First-principles data

1. LiLuNiSn (F4̄3m): GGA-PBEsol lowest q = 0 optical phonon frequency ν_opt (minus sign if imaginary) 149.1 1/cm
2. CeCu₃B₂ (P6/mmm): PET-OMat-S (machine-learned potential) lowest q = 0 optical phonon frequency ν_opt (minus sign if imaginary) 125.7 1/cm
3. TiCr₂Pt₉ (P4/mmm): MACE-MPA-0 (machine-learned potential) lowest q = 0 optical phonon frequency ν_opt (minus sign if imaginary) 63.30 1/cm
4. Nb₅Re₂ (R3̄m): PET-OMat-S (machine-learned potential) lowest q = 0 optical phonon frequency ν_opt (minus sign if imaginary) 131.1 1/cm
5. BaZrHf₂O₇ (C2): GGA-PBEsol lowest q = 0 optical phonon frequency ν_opt (minus sign if imaginary) 90.37 1/cm, ⟨ε∞⟩ 4.908, long-wavelength refractive index n∞ averaged over polarisation directions 2.216
6. Bi₆TeO₁₂ (R3̄): SevenNet-l3i5 (machine-learned potential) lowest q = 0 optical phonon frequency ν_opt (minus sign if imaginary) 64.44 1/cm
7. Hf2Pt3Cu3 (Pmmm): MACE-MPA-0 (machine-learned potential) lowest q = 0 optical phonon frequency ν_opt (minus sign if imaginary) 70.06 1/cm
8. La2NiPdZn (Imm2): MACE-MPA-0 (machine-learned potential) lowest q = 0 optical phonon frequency ν_opt (minus sign if imaginary) 58.59 1/cm
9. Eu₄MgZn₃Ge₄ (Imm2): SevenNet-0 (machine-learned potential) lowest q = 0 optical phonon frequency ν_opt (minus sign if imaginary) -56.86 1/cm
10. CdSc2O4 (P-42m): MACE-MPA-0 (machine-learned potential) lowest q = 0 optical phonon frequency ν_opt (minus sign if imaginary) 99.87 1/cm
11. Au₅ScS₄ (P1̄): PET-MAD-S 1.6 (machine-learned potential) lowest q = 0 optical phonon frequency ν_opt (minus sign if imaginary) 24.05 1/cm
12. CdZr2Mo (P4/mmm): PET-OMat-S (machine-learned potential) lowest q = 0 optical phonon frequency ν_opt (minus sign if imaginary) 89.26 1/cm
13. CdMg₃Zn₄Se₈ (P3m1): PET-OMAD-S (machine-learned potential) lowest q = 0 optical phonon frequency ν_opt (minus sign if imaginary) 18.71 1/cm
14. NbRu₄Al (F4̄3m): GGA-PBEsol lowest q = 0 optical phonon frequency ν_opt (minus sign if imaginary) -85.64 1/cm
15. TiCoCu (I4mm): MACE-MPA-0 (machine-learned potential) lowest q = 0 optical phonon frequency ν_opt (minus sign if imaginary) 165.8 1/cm
16. Mn3FeGe2F12 (C2): GGA-PBEsol lowest q = 0 optical phonon frequency ν_opt (minus sign if imaginary) -166.6 1/cm
17. Ba₂NbIrO₆ (Fm3̄m): r²SCAN lowest q = 0 optical phonon frequency ν_opt (minus sign if imaginary) 122.0 1/cm
18. Fe₅GaPb₂ (I4/mmm): GGA-PBEsol lowest q = 0 optical phonon frequency ν_opt (minus sign if imaginary) -94.20 1/cm
19. HfZrAsP (P6̄m2): GGA-PBEsol lowest q = 0 optical phonon frequency ν_opt (minus sign if imaginary) 90.26 1/cm
20. Ni₄Cu₃In₃ (P2/m): GGA-PBEsol lowest q = 0 optical phonon frequency ν_opt (minus sign if imaginary) 47.65 1/cm
21. ZnSiO₃ (Amm2): SOGGA lowest q = 0 optical phonon frequency ν_opt (minus sign if imaginary) 71.57 1/cm, ⟨ε∞⟩ 2.917, long-wavelength refractive index n∞ averaged over polarisation directions 1.708; vs expt.: ZnSiO3 (amorphous): refractive index = 1.65 (at 589 nm)
22. Na₂MoOCl₅ (I4mm): PET-OMat-S (machine-learned potential) lowest q = 0 optical phonon frequency ν_opt (minus sign if imaginary) -54.11 1/cm
23. Be₂ZnSe₂Te (I4̄m2): SevenNet-0 (machine-learned potential) lowest q = 0 optical phonon frequency ν_opt (minus sign if imaginary) 75.21 1/cm
24. FeCoB₂ (Amm2): PET-OMat-S (machine-learned potential) lowest q = 0 optical phonon frequency ν_opt (minus sign if imaginary) 218.4 1/cm
25. PtO₂F (C222₁): r²SCAN lowest q = 0 optical phonon frequency ν_opt (minus sign if imaginary) 75.73 1/cm
26. Na₂ReF₆ (P3̄m1): SevenNet-0+D3(BJ) (machine-learned potential) lowest q = 0 optical phonon frequency ν_opt (minus sign if imaginary) -113.3 1/cm
27. Ca₃MnBi₂O₉ (P3̄m1): CHGNet 0.3.0 (machine-learned potential) lowest q = 0 optical phonon frequency ν_opt (minus sign if imaginary) -406.7 1/cm
28. Ti3Ir2NiZn2Si (Amm2): SevenNet-l3i5 (machine-learned potential) lowest q = 0 optical phonon frequency ν_opt (minus sign if imaginary) 76.71 1/cm
29. InBN2 (P-6m2): BEEF-vdW (remark: doubtful: it relaxed to a cell whose proportions differ from the given one's by over 8%) lowest q = 0 optical phonon frequency ν_opt (minus sign if imaginary) -267.1 1/cm
30. Sc3PtGa5 (P-62m): MACE-MPA-0 (machine-learned potential) lowest q = 0 optical phonon frequency ν_opt (minus sign if imaginary) 75.86 1/cm
31. B₇N₃P₃As (Imm2): PET-OMAD-S (machine-learned potential) lowest q = 0 optical phonon frequency ν_opt (minus sign if imaginary) 141.3 1/cm
32. C₁₃H₁₂N₂O₂ (P1̄): PET-OMat-S+D3(BJ) (machine-learned potential) lowest q = 0 optical phonon frequency ν_opt (minus sign if imaginary) 29.66 1/cm